| Formula | Symmetry | System | Functional | Remark | Result |
|---|---|---|---|---|---|
| rearranged form of α-cristobalite SiO2(101) with NH2 | - | recoil ejection of O from the surface, single trajectory, O bonded to 2 Si atoms of the slab and 2.29 Å lower than the highest atom, given 12.33 eV of kinetic energy along the outward normal, 1.63 nm² supercell, T = 0 K | r2SCAN molecular dynamics | - | magnetic moment within the O's atomic spheres (at 4.52 fs) 0.00 μB; magnetic moment within the O's atomic spheres (at 9.71 fs) 0.00 μB; magnetic moment within the O's atomic spheres (at 15.21 fs) 0.35 μB; magnetic moment within the O's atomic spheres (at 23.78 fs) 1.14 μB; magnetic moment within the O's atomic spheres (at 34.28 fs) 1.33 μB; magnetic moment within the O's atomic spheres (at 44.78 fs) 1.41 μB |
| the gas-phase ligand exchange Ir(Me-amd)(CO)2 + BH3 → IrH(CO)2 + BH2N(C(CH3)(NCH3))(CH3) | - | Me-amd: N,N'-dimethylacetamidinate | ωB97X-D3(BJ) | - | Ir-N distance (reacting bond in the first reactant) 2.08 Å; Ir-N Mayer bond order (reacting bond in the first reactant) 1.02; Hirshfeld charge on the Ir in the first reactant 0.06 e; B-H distance (reacting bond in the second reactant) 1.20 Å; B-H Mayer bond order (reacting bond in the second reactant) 0.98; Hirshfeld charge on the B in the second reactant 0.18 e |
| SiF4* → SiF3* + F* on the Si-terminated C54-TiSi2(111) surface | - | - | harmonic transition-state theory on RPBE//rev-vdW-DF2 | DFT didn't follow the whole path | log10 of the forward rate constant in s⁻¹ (200 °C) 0.4; log10 of the forward rate constant in s⁻¹ (300 °C) 2.3; log10 of the forward rate constant in s⁻¹ (400 °C) 3.7; log10 of the backward rate constant in s⁻¹ (300 °C, per site at unit coverages) 2.9; log10 of the reaction probability per collision from the gas (300 °C) -13.5 |
| titanium boride TiB2 | #191 | H in an interstitial position (H_i), at 1 bar H2, assuming no compound formation | DFT (r2SCAN) | not checked against measurements | log10 of the solubility in H atoms per host atom (100 °C) -25.0; log10 of the solubility in H atoms per host atom (400 °C) -15.4; log10 of the solubility in H atoms per host atom (800 °C) -11.0 |
| F-43m InP host with silicon incorporated at 3.12% of the phosphorus lattice positions (6.1×10²⁰ cm⁻³) | - | regular array of uncharged dopant atoms, r2SCAN+rVV10-optimized cell of the undoped host, spin-orbit effects omitted | DFT (r2SCAN) | the same calculation in HSE06 missed its lab check | calculated change in the band gap (undoped host with as many holes in jellium) 0.012 eV; rise of the absorption edge (undoped host with as many holes in jellium) 0.336 eV; optical effective mass (undoped host with as many holes in jellium) 0.515 m_e; unscreened plasma energy (undoped host with as many holes in jellium) 1.28 eV |
| free-standing α-Al2O3(01-12) slab (corundum, R-3c) with 8 cation layers | - | indexed with a = 4.8 Å, b = 4.8 Å, c = 13.0 Å, coverage of 1 HCl per 24 Å² on each surface | r2SCAN+rVV10 | not checked against measurements | surface energy (mean of both faces, relative to the crystal and free HCl at 0 K) 0.84 J/m2; energy relative to the bulk α (corundum, R-3c) phase and free HCl at 0 K 159.5 meV per cation; energy change from the bare film (per HCl taken up, negative if favorable) -2.043 eV |
| 4H-SiC | #186 | C-O pair (C_i–O_i), 4H polytype, charge +1, Cs symmetry, local vibrational mode: the 3rd highest of 4 | DFT (r2SCAN) | - | angle of the motion from the c axis (for the defect's O) 9 degrees |
| zinc-blende SiGe | - | substitutional W on the Si site (WSi), ordered-alloy cell, N↑ − N↓ equivalent to 2 μB with defect charge 0 and 1 μB with defect charge -1 | HISS | the same atoms are lower as another defect; the spin is unsure; such values missed their lab check | emission width at 0 K (hole capture at charge -1) 0.09 eV |
| tantalum nitride TaN | #187 | freestanding (11-20) thin film (t = 0.73 nm), 5-layer slab | DFT (r2SCAN) | magnetic here, unlike the bulk, perhaps spuriously; functionals differ widely on its moments | density of states at the Fermi level 0.322 states/(eV atom) |
| beta-Ga2O3 | #12 | substitutional N on the O site (NO), O sublattice position coordinated by 3 Ga atoms, mean separation 1.91 Å, total spin magnetization 1 μB (charge state +2), 0 μB (charge state +1), metastable state of the +1 defect | r2SCAN + one-dimensional multiphonon theory with HSE06 coupling | other routes probably dominate; such values missed their lab check badly, and real capture can be far faster | direct multiphonon capture cross-section at 300 K (electron capture at charge +2) 1.3e-14 cm² |
| substitutional O impurity at a lattice site 2.2 Å beneath the (110) surface of Nb | - | O does not stay on-site when relaxed | RPBE on rescaled rev-vdW-DF2 geometries | the same calculation in rev-vdW-DF2 missed its lab check on pure metals; metastable, as a structure with a displaced host atom lies lower | substitution energy (O taken from gaseous H2O minus H2, Nb returned to solid Nb) 1.03 eV; segregation energy (from the like site 4.6 Å deep, negative if this site is favored) 0.29 eV |
| Rh | #225 | freestanding nanowire (growth direction [111], diameter 1.06 nm), 42-atom repeat unit | PBEsol on rescaled r2SCAN geometries | not checked against measurements | excess energy over the bulk crystal (0 K) 0.973 eV/atom; excess energy per nominal surface area (0 K) 3.03 J/m² |